DFT results

HISS predicts that carbon substituting for oxygen in monoclinic Ga2O3 (O site with Ga coordination number 3 and average bond distance 1.91 Å, supercell moment 0 μB for charge +4, 1 μB for charge +3, metastable atomic arrangement for charge +4) (remark: it has rearranged away from the named sites; one charge is never the lowest (negative U); an unsure charge correction; such values missed their lab check) has a vertical transition energy for radiative electron capture, initial charge state +4 of 0.87 eV and an E_opt (vertical), electron photoionization to the conduction band from charge +3 of 4.21 eV.